At the RPBE at r2SCAN's lattice level, the vacancy–B complex (V_Ga–B_Ga) in hexagonal GaN (q = 0, point group C1) (remark: the ground state's spin is unsure) shows a mean distance from B to 3 N neighbours (for the defect's B) of 1.625 Å.